Simulation summary

With r2SCAN meta-GGA, we obtain for lanthanum dialuminide (Imma) a ΔEf of -0.51 eV per atom. In the lab, LaAl2 (Fd-3m) shows a formation enthalpy of -36 kcal/mol (298 K). With GGA-PBEsol, we obtain for the (102) surface of LaTiN2 (P4/nmm) a vacuum work function of 3.62 eV. Calculations on ZnScO2 (Immm) with r2SCAN meta-GGA yield a volume per atom of 17.0 Å³ per atom. Calculations on Cu2GeO5 (P21/m) with r2SCAN meta-GGA yield a ΔEf of -0.93 eV per atom.